DFT results

Rh deposition on an Rh(111) substrate by thermal ALD with sequential exposures to RhH(PF$_{3}$)$_{4}$ and then H$_{2}$O, doses: 10 Pa for 2 s then 100 Pa for 10 s, with 5 s purges; a mean-field microkinetic model on rev-vdW-DF2 (worse than guessing on published processes) (remark: this model missed its lab check; no growth of Rh, with solid Rh2P favoured; that may be false, as this functional puts deposition too far uphill; the precursor alone deposits more if its residues can form a compound; not yet steady; a gap in growth may be false, as a full layer can jam in the model); net per-cycle Rh growth at 200 °C 0.0087 atoms/nm²; net per-cycle Rh growth at 300 °C 0.013 atoms/nm²